Computed values

Q: What does HSE06 give for O substituting for N paired with P substituting for Si (O_N–P_Si) in β-Si3N4 (charge +1, spin 1/2, on the N site with 3 Si at a mean 1.73 Å, about Cs symmetry, nucleus: P with 3 N at 1.65 to 1.66 Å, part of the defect and with the most spin) (remark: this charge is never the stable one; the isotropic part lacks core polarization)?
A: The ³¹P principal hyperfine coupling constant (smallest in magnitude) is 1864 MHz, the ³¹P principal hyperfine coupling constant (intermediate in magnitude) is 1869 MHz and the ³¹P principal hyperfine coupling constant (largest in magnitude) is 2398 MHz.

Task: estimate the r2SCAN-D4//ωB97X-D3(BJ) result for the gas-phase dissociative ionization e⁻ + SiH3Et → SiH3 + C2H5⁺ + 2 e⁻ (remark: not checked against measurements).
Answer: thermochemical threshold E_th(0 K) 11.52 eV

Task: estimate the r²SCAN result for a Zn atom (with a share of the trapped electrons; neighbours O at 2.05, 2.07 and 2.09 Å; nearest metal Ga at 2.49 Å; 3.54 Å from the defect) at an O vacancy (charge 0; the missing O was bonded to 2 Ga and 1 Zn; nearest metals Ga at 2.3 Å, Zn at 2.7 Å, Ga at 3.1 Å, Ga at 3.2 Å and Zn at 3.5 Å) in InGaZnO4 in the amorphous phase (remark: such values missed their lab check; a learned potential made the glass; includes a lasting rearrangement of the glass; the sign means little, as η is near 1).
Answer: ⁶⁷Zn NQCC (C_Q) -20.4 MHz and asymmetry parameter η of the electric field gradient tensor 0.97

Q: What does harmonic transition-state theory on r2SCAN+rVV10//rev-vdW-DF2 give for the reaction Zn(N(CH3)2)(C2H5)* → Zn(C2H5)* + N(CH3)2* on W(110) (remark: the same calculation in rev-vdW-DF2 missed its lab check on barriers; no saddle, as the path falls straight to the products)?
A: The log10 of the forward rate coefficient in s⁻¹ at 200 °C is 12.6, the log10 of the forward rate coefficient in s⁻¹ at 300 °C is 12.6, the log10 of the forward rate coefficient in s⁻¹ at 400 °C is 12.6, the log10 of the site-normalized backward rate constant in s⁻¹ at unit coverages, 300 °C is 7.8 and the log10 of the probability of reaction per surface impingement from the gas at 300 °C is 0.0.

Task: estimate the r2SCAN + Boltzmann transport with a constant mean free path result for tetragonal PdLi2H2 (I4/mmm) (r2SCAN structure) (remark: this method missed its lab check; so anisotropic that a polycrystal's value can lie far from the mean).
Answer: n_H(295 K) from the magnitude of the mean Hall coefficient 1.02 ×10²² cm⁻³ and Hall-effect mobility at 295 K per nm of carrier mean free path 1.65 cm²/Vs

Q: What does rev-vdW-DF2 give for the reaction Rh(CH2CCH2)* → Rh* + CH2CCH2* on Si-terminated MnP-type RhSi(011) (axes b < a < c) (remark: this method puts whole depositions too far uphill)?
A: The reaction energy E_rxn, non-interacting separate adsorbates is 0.52 eV.

Q: What does ωB97M-V//ωB97X-D3(BJ) give for the gas-phase dissociation Ge2H6⁻ → GeH3⁻ + GeH3 (remark: not checked against measurements; the ion is at best metastable)?
A: The energy of dissociation at 0 K is 1.01 eV.

Q: What does r²SCAN give for interstitial C in α-quartz SiO2 (P3221) (charge 0)?
A: The O Bader charge averaged over 2 atoms located 3.2 Å from the center of the defect is -1.61 e, the QTAIM charge of a single Si atom 3.2 Å away from the defect centre is 3.23 e, the QTAIM charge of a single O atom 3.3 Å away from the defect centre is -1.61 e, the QTAIM charge of a single O atom 3.4 Å away from the defect centre is -1.62 e, the QTAIM charge of a single Si atom 3.6 Å away from the defect centre is 3.23 e and the QTAIM charge of a single O atom 4.8 Å away from the defect centre is -1.61 e.

Q: What does rev-vdW-DF2 give for Ti substituting for one Ir atom 2.2 Å beneath the stepped Ir(211) surface (remark: this method missed its lab check on pure metals)?
A: The ΔE_sub (Ti from Ti(s), Ir to Ir(s)) is -3.02 eV and the seg. energy (ref. like site at depth 4.6 Å, negative favors this site) is -0.50 eV.

Q: What does r2SCAN-D4//ωB97X-D3(BJ) give for the gas-phase ion-pair formation e⁻ + InMe(tBu) → In(tBu)⁺ + CH3⁻ + e⁻ (remark: not checked against measurements)?
A: The thermochemical threshold E_th(0 K) is 7.53 eV.

Q: What does HSE06 give for Co substituting for Si (Co_Si) in 4H-SiC (P63mc) (4H polytype, charge -2, spin 3/2, on the hexagonal site of Si, about C3v symmetry, nucleus: Si with 4 C at 1.82 to 1.91 Å, 3.07 Å from the atom with the most spin, mean of 3 alike)?
A: The atomic spin population (Voronoi partitioning) is 0.011 electrons, the l = 0 projected spin population in the atom's PAW sphere is 0.001 electrons, the p-orbital spin population in the atom's PAW sphere is 0.003 electrons and the N_d↑ − N_d↓ in the atom's PAW sphere is 0.002 electrons.

Q: What does PBEsol give for In/Sb co-substituted rutile TiO2 (4 In and 4 Sb per 8 f.u., each replacing one Ti) (lowest arrangement found, stress-free, space group P-421m, the ideal rutile cell's axes a ≤ b, single domain at 0 K and fixed strain) (remark: the same calculation in r2SCAN+rVV10 missed its lab check; the gap is narrow, which makes responses unsure; undoped rutile TiO2 comes out much too soft)?
A: The mean static dielectric constant ε_0 is 13.5, the zero-frequency relative permittivity along a is 15.0, the static relative permittivity along the b axis is 15.0 and the total (ionic + electronic) dielectric constant in the c direction is 10.4.

Task: estimate the r2SCAN on HSE06 geometries result for N substituting for O paired with an O vacancy (N_O–V_O) in α-Al2O3 (charge +2, spin 1/2, about C1 symmetry, nucleus: O with 4 Al at 1.83 to 2.03 Å, 2.78 Å from the atom with the most spin) (remark: in a test radical the isotropic part was over 25% off the all-electron value).
Answer: isotropic ¹⁷O HFCC -10.9 MHz and anisotropic ¹⁷O hyperfine coupling constant b (A∥ = a + 2b) -5.96 MHz

Task: estimate the HSE06 on r2SCAN geometries result for a Zn atom (bonded to 5 O at 1.98 to 2.38 Å) in amorphous mixed oxide of indium, gallium and zinc in the atomic proportions 5:1:6 (defect-free, quenched sample 1) (remark: such values missed their lab check; a learned potential made the glass).
Answer: ⁶⁷Zn NQCC (C_Q) 18.8 MHz

Q: What does ωB97M-V/SMD//B3LYP-D4 give for HF2⁻ attack on a GeH(GeH3)2-SiH3 cluster representing SiGe with Ge–Si bond rupture in aqueous medium (3 further explicit waters, etchant at 1 mol/L, direct path with no adduct) (remark: this method missed its lab check; ωB97M-V's barriers for Ge and SiGe are far above those from measured etch rates)?
A: The Gibbs free energy of activation ΔG‡ at 25 °C for the greatest climb from the reactants or any previously reached minimum is 178.0 kJ mol⁻¹, the decadic logarithm of the Eyring–Polanyi rate per bond in s⁻¹ at 25 °C with etchant at 1 mol dm⁻³ is -18.4 and the Eyring log(k_2/M⁻¹ s⁻¹) per bond at 25 °C and infinite dilution is -18.4.

Task: estimate the r2SCAN+rVV10 result for a neutral As atom on Ge's site in clean Ge(001)-2×1, strained by −3.0% in its plane (1.20 nm² cell).
Answer: average As–host bond length for As in the sixth atomic layer 2.47 Å and mean length of the As atom's bonds to the host (in the ninth atomic layer) 2.46 Å

Q: What does PBEsol on r2SCAN+rVV10 geometries give for an unsupported 8-cation-layer (011) slab cleaved from ferroelectric o-Hf0.5Zr0.5O2 (Pca21) (polar axis c, Hf and Zr in alternate planes, with 1 H2O taken up on each face and 1 × (H⁺ taken off on the positive face and H⁺ added on the negative face) per 37 Å² cell) (remark: not checked against measurements)?
A: The surface energy γ (mean of both faces, relative to the crystal and free H2O at 0 K) is 0.75 J/m^2, the ΔE vs. bulk m-phase (P21/c) and free H2O at 0 K is 274.7 meV per cation and the ΔE_bulk of the parent phase relative to the m-phase (P21/c) is 55.2 meV per cation.

Task: estimate the PW6B95-D3(BJ)//ωB97X-D3(BJ) result for the reactant complex of the gas-phase reaction HfCpCl3 + HOSiH2OSiH2OH → Hf(OSiH2OSiH2OH)Cl3 + CpH (singlet; second reactant: a molecular model of a pair of neighbouring silanols; surface modeled: silica) (remark: not checked against measurements).
Answer: enthalpy at 298 K with respect to the infinitely separated reactants -98.9 kJ mol⁻¹

Q: What does r2SCAN molecular dynamics give for one impact of a neutral 6.8 eV Xe atom on pristine platinum (111) surface (incident at 45° from the normal, on a line that passes 1.69 Å from Pt at the top and 0.41 Å from Pt at the top, slab at 0 K, depths below the host's highest atom, negative above it) (remark: one trajectory, not a mean)?
A: The instantaneous separation r between the projectile and its nearest neighbour at 109.1 fs is 2.22 Å, the instantaneous separation r between the projectile and its nearest neighbour at 135.6 fs is 2.64 Å, the instantaneous separation r between the projectile and its nearest neighbour at 187.1 fs is 2.66 Å, the instantaneous separation r between the projectile and its nearest neighbour at 236.4 fs is 3.40 Å, the instantaneous separation r between the projectile and its nearest neighbour at 285.7 fs is 3.92 Å and the instantaneous separation r between the projectile and its nearest neighbour at 335.2 fs is 4.47 Å.

Q: What does transition-state theory on rev-vdW-DF2//r2SCAN+rVV10 give for triethylaluminium adsorbed on a full inhibitor layer of aniline (bound by aniline → C6H6N* + ½ H2; 1.9 per nm²) on clean (0001) surface of ruthenium (1.57 nm² cell) (remark: not checked against measurements; with estimated vibrations)?
A: The molecular desorption activation energy from the local Arrhenius slope at 250 °C is 1.64 eV, the log10(k_des/s⁻¹) for molecular desorption at 150 °C is 0.3, the log10(k_des/s⁻¹) for molecular desorption at 250 °C is 4.1 and the log10(k_des/s⁻¹) for molecular desorption at 350 °C is 6.6.

Task: estimate the ωB97X-D3(BJ) result for an intermediate of the gas-phase ligand exchange Ru(Me-amd)2(CO)2 + Al(CH3)3 → Ru(Me-amd)(CH3)(CO)2 + Al(Me-amd)(CH3)2 (singlet, with both the old and the new bonds; Me-amd: N,N'-dimethylacetamidinate).
Answer: scissile Ru–N bond distance 2.19 Å, Ru–N Mayer BO (bond cleaved in the reaction) 0.35, scissile Al–C bond distance 2.28 Å, Al–C Mayer BO (bond cleaved in the reaction) 0.30, d(Ru–C) for the bond formed by the reaction 2.14 Å and Mayer bond order of the new Ru–C bond made by the reaction 0.85

Q: What does LC-ωPBE-D3(BJ)/SMD//B3LYP-D4 give for the aqueous cleavage of the Ti-N bond of Ti(OH)3-NHTi(OH)3 (a cluster model of the oxidised surface of a nitride of Ti) by HBr (3 further explicit waters, etchant at 1 mol/L, its parts already together, a path on which the metal first binds the new group) (remark: this method missed its lab check; the change with temperature is unreliable; the metal has fewer neighbors than in many solids, so may react far more easily than its film; the metal may hold too few waters; ωB97M-V's barriers on metals are below measured ones; forms with a further bridge, which can be much lower, were left out)?
A: The lg(k/s⁻¹) per bond from Eyring theory at 80 °C and c(preassociated etchant) = 1 mol/L is 7.6.

Task: estimate the DLPNO-CCSD(T)/CBS//B3LYP-D4 plus ωB97M-V/SMD solvation result for Si–Si bond cleavage in the silicon cluster model SiH3-SiH3 by NH3 in water (3 further explicit waters, etchant at 1 mol/L, direct path with no adduct) (remark: this method missed its lab check; no saddle was found, so a constrained structure stands in for it).
Answer: free energy ΔG at 25 °C of the first activated complex, in which Si-N forms as Si-Si breaks, taking the separated reactants as zero 147.8 kJ mol⁻¹

Task: estimate the r2SCAN with spin–orbit coupling + Boltzmann transport with a constant mean free path result for cubic Sn7Ru3 (Im-3m) (r2SCAN structure) (remark: the same calculation in r2SCAN missed its lab check).
Answer: n_H(295 K) from the magnitude of the mean Hall coefficient 0.575 ×10²² cm⁻³ and Hall-effect mobility at 295 K per nm of carrier mean free path 3.89 cm²/Vs

Q: What does rev-vdW-DF2 give for SiH3OC(CH3)(CHC(CH3)(O)) adsorbed on Si-terminated CoSi2(111) (remark: a lower, chelated state may have been missed)?
A: The adsorption zero-point energy difference, adsorbed minus free state is -0.01 eV, the sum of net atomic Bader charges over the adsorbate is -1.30 e, the work-function difference between the surface with and without the adsorbate, one adsorbate per 1.12 nm² is -0.61 eV and the highest unscaled harmonic adsorbate frequency ω_max is 3045 cm-1.

Task: estimate the rev-vdW-DF2 result for O at the coincidence interface between Rh(111) and bilayer graphene (one solute atom per 0.81 nm², matched at 13:16 surface cells, rotated by 13.9°, graphene strained by -1.6% and -1.6%) (remark: the same calculation in r2SCAN missed its lab check; an idealized interface, with no sites tried inside the graphene).
Answer: change in ideal work of separation per segregant atom, Rice-Wang thermodynamic model, segregant on the Rh fracture surface (negative if embrittling) -0.28 eV

Task: estimate the r2SCAN+rVV10 result for the reaction Si-CH3 + HCl → Si-Cl + CH4 of one molecule with one Si-CH3 bond in methyl-terminated OSG (SiCOH) with Me/Si ≈ 0.67 (Si27C18O45H54 cell) (at one 1.84 Å bond picked for a low transition state, with the attacked Si bonded to 3 O and 1 C, and the leaving C to 3 H and 1 Si at angles of 109°, 112° and 112° to the bond, at the transition state) (remark: the glass is a bond-switching model).
Answer: Bader atomic charge Q of the attacked silicon centre 3.17 e, net atomic charge of the leaving C from Bader analysis -0.36 e, Bader charge on the Cl atom of the molecule -0.74 e and net Bader charge on the transferring H 0.00 e

Task: estimate the B2GP-PLYP-D3(BJ)//ωB97X-D3(BJ) result for the reaction Mo(C2H4)(CO)(g) + e⁻ → Mo(C2H4)⁺(g) + CO(g) + 2e⁻ (remark: not checked against measurements; a ground state's spin is unsure).
Answer: thermochemical threshold E_th(0 K) 7.63 eV

Task: estimate the LAK ΔSCF on r2SCAN geometries result for a Ga atom (with a share of the trapped electrons; neighbours O at 1.85, 1.89 and 1.90 Å; nearest metal In at 2.67 Å; 5.32 Å from the defect) at interstitial H (charge -1; as a hydroxyl; nearest metals Ga at 2.4 Å, In at 2.4 Å, In at 2.7 Å, Ga at 2.9 Å and In at 2.9 Å) in amorphous mixed oxide of indium, gallium and zinc in the atomic proportions 5:1:3 (remark: not checked against measurements; a learned potential made the glass; the structure isn't a minimum in HSE06; metals trap two of the electrons, and in HSE06 such forms are almost never as stable as charge +1; includes a lasting rearrangement of the glass; without the cell's charged background, about 0.2 eV higher per unit of positive charge).
Answer: core-electron binding energy shift ΔCEBE of Ga 2p from the Ga mean in the defect-free film -0.41 eV

Task: estimate the rev-vdW-DF2//r2SCAN+rVV10 result for the reaction H2O → OH* + H* (dissociative adsorption) on clean molybdenum (110) surface (1.12 nm² cell) (remark: not checked against measurements).
Answer: E_ads before reaction (negative = bound) -0.68 eV and energy change on going from the separated reactants to the product -2.09 eV

Q: What does CCSD(T)//ωB97X-D3(BJ) give for the gas-phase dissociative ionization e⁻ + NEtMe2 → CH3N(CH2)CH2CH3⁺ + H + 2 e⁻ (parent molecule: ethyldimethylamine)?
A: The thermochemical threshold E_th(0 K) is 9.26 eV.

Task: estimate the optB88-vdW//rev-vdW-DF2 result for α-WB (I41/amd) (remark: not checked against measurements).
Answer: Gibbs energy of formation, harmonic approximation, 200 °C -0.323 eV atom⁻¹, Gibbs energy of formation, harmonic approximation, 300 °C -0.325 eV atom⁻¹ and Gibbs energy of formation, harmonic approximation, 400 °C -0.328 eV atom⁻¹